Computed values

| compound | symmetry | method | calculated Eg^dir − Eg (optimally tuned hybrid) [eV] |
|---|---|---|---|
| ZnGeN2 | Pmc2_1, #26 | an optimally tuned hybrid (PBE-based, with a spin-orbit correction) | 0.00 |